DFT results

transition-state theory on rev-vdW-DF2//r2SCAN+rVV10 gives bis(ethylcyclopentadienyl)ruthenium adsorbed on a full inhibitor layer of acetic acid (bound by AcOH + OH* → C2H3O2* + H2O; 3.4 per nm²) on amorphous SiO2 with 4.1 OH/nm² (A = 1.45 nm² per cell) (remark: not checked against measurements; one patch of a glass that a learned potential made; the slab has a lower form; with estimated vibrations) an Arrhenius activation energy of molecular desorption at 250 °C of 0.63 eV, a 150 °C rate constant for desorption as the intact molecule, as log10(k/s⁻¹) of 10.7 and a 250 °C rate constant for desorption as the intact molecule, as log10(k/s⁻¹) of 12.2.